DFT results

r²SCAN on r²SCAN+rVV10 geometries predicts that a surface Hf atom (bonded to 6 O and H; 1.9 Å below the adsorbate-free surface's top heavy atom) beside intact adsorbed B2H6 on hydroxylated (-111) surface of monoclinic HfO2 with 2.3 terminal and 2.3 bridging OH groups per nm² (coverage = 0.76/nm2) (remark: at best metastable, as a reacted form is lower) has an atoms-in-molecules (AIM) charge on Hf in the ground state of 2.62 e and a Bader charge of Hf with the core hole (hole charge included) of 2.75 e.